First-principles data

| compound | symmetry | system | theory | result |
|---|---|---|---|---|
| Hf2PtSi3 | Fmmm | - | PET-OMat-S (machine-learned potential) | Debye temperature from elastic constants 255.5 K |
| UFe2B6 | Immm | nickel replacing iron, doped with 16.7% nickel | r2SCAN | DOS within ~0.4 eV of E_F 0.527 states/eV per atom; degree of spin polarisation around E_F 28.88 %; total spin moment m_s of the cell 8.384 Bohr magnetons; largest single-site spin moment (m_max) 1.703 Bohr magnetons |